C₁₁H₁₈O₃ [P2₁, no. 4] by r²SCAN+rVV10 => me* 3.50 m_e